Compound, System, Theory, Remark, "ε(+1/0) − E_VBM, In0.5Ga0.5As [eV]", "ε(+1/-1) − E_VBM, In0.5Ga0.5As [eV]", "ε(0/-1) − E_VBM, In0.5Ga0.5As [eV]"
an O vacancy with added F near the interface of Al2O3 on cation-terminated In0.5Ga0.5As(001), "0.1 Å into the In0.5Ga0.5As from interface 1, the upper cation-terminated (001) face of In0.5Ga0.5As against Al2O3", HISS, one site in one model; one charge is only metastable; includes a wider rearrangement of the stack; the same calculation in HSE06 missed its lab check, 1.43, 1.24, 1.04